{"formula": "trigonal magnesium germanium nitride", "sg": "P3m1", "case": "-0.8% biaxial strain in the (0001) plane", "xc": "GGA-PBEsol", "volume [Å³ per atom]": 11.8}
{"formula": "trigonal Ta2HfC3", "sg": "P-3m1", "xc": "GGA-PBE", "density of states within about 0.2 eV of the Fermi level [states/eV per atom]": 0.267}